HSE06 (relaxed in HSE06) run on amorphous indium aluminum zinc oxide (In:Al:Zn = 3:1:2 in atomic ratio) with interstitial hydrogen, 154-atom supercell, sample 6, EF at the CBM, referenced to ½H2 (remark: a learned potential made the glass; not checked against measurements; includes a lasting rearrangement of the glass) finished: most-stable-site formation energy (charge -1, OH plus two adjacent trapped electrons) = -0.05 eV
harmonic transition-state theory on optB88-vdW//rev-vdW-DF2 run on acac ligand detachment from Ru(acac)3* to give Ru(acac)2* + acac* on Ru(10-15) with Al preadsorbed at 5.9 × 10¹⁴ atoms/cm², 1.69 nm² cell, acac: acetylacetonate (remark: the same calculation in rev-vdW-DF2 missed its lab check on clean surfaces' barriers; a lower path, on which other bonds change too, may exist; may be too fast, as any rise to the separated fragments isn't counted) finished: log10(k1/s⁻¹), forward step, T = 200 °C = -0.8, log10(k1/s⁻¹), forward step, T = 300 °C = 1.8, log10(k1/s⁻¹), forward step, T = 400 °C = 3.6, log10 of the reaction probability per gas-surface collision at 300 °C = 0.0